{"compound": "orthorhombic CuIr₂Zr₃", "space_group": "Cmmm, #65", "system": "-4.5% uniaxial deformation along [001]", "method": "LDA", "N(E) within ~0.2 eV of EF [states/eV per atom]": 0.756}